DFT results

Ag2GeHgS4 (space group #33) was studied in r2SCAN, where its shear modulus equals 15 GPa and its Young's modulus equals 42 GPa.
lead tetraborate (PbB4O7) (space group #31) was studied in r²SCAN+rVV10, where its shear modulus equals 131 GPa and its Young's modulus equals 311 GPa.